When MoAl5 in P6_322 is calculated with PET-MAD-S 1.6 (machine-learned potential), the total-energy difference E − E_P321 is -0.46 meV/atom.